First-principles data

compound & symmetry & system & functional & remark & result \\
\hline
SiO2 on the (001) surface of relaxed Si0.25Ge0.75 & - & O atom (bonded to 2 Si at 1.61 Å with an angle of 131°; 5.0 Å into the amorphous SiO2 from the interface) in a stack & HSE06 ΔSCF & atoms' shifts narrowly missed their lab check; one small model of the interface; the alloy is an ordered stand-in & ΔBE(O 1s) vs. the amorphous SiO2 interior mean -0.04 eV \\
beta-Ga2O3 & C2/m & Sn on Ga's site next to interstitial O, charge -1, on the O site with 3 Ga at 1.84 to 1.94 Å and the Ga site with 6 O at 1.94 to 2.07 Å, atom: O with 2 Ga at 1.95 to 2.00 Å, 1 Sn at 2.07 Å and 3 O at 2.36 to 2.54 Å, part of the defect & HSE06 ΔSCF on r2SCAN geometries & such values missed their lab check & O 1s XPS chemical shift vs. the mean of all oxygen sites in the defect-free crystal -1.72 eV \\
a-InGaZnO4 & - & O atom (neighbours Ga at 1.89 Å (which has 4 O), Ga at 1.90 Å (4 O), In at 2.28 Å (6 O)), non-defective cell, melt-quench realization 5 & HSE06 ΔSCF on r2SCAN geometries & not checked against measurements; a learned potential made the glass & O 1s core-level shift (CLS) from the mean O binding energy in the pristine film 0.22 eV \\
amorphous In-Ga-Zn-O (In:Ga:Zn = 5:1:6) & - & O atom (neighbours Zn at 1.99 Å (which has 4 O), Zn at 2.05 Å (4 O), In at 2.12 Å (5 O), In at 2.20 Å (6 O)), non-defective cell, melt-quench realization 1 & r2SCAN ΔSCF & not checked against measurements; a learned potential made the glass & O 1s core-level shift (CLS) from the mean O binding energy in the pristine film 0.15 eV \\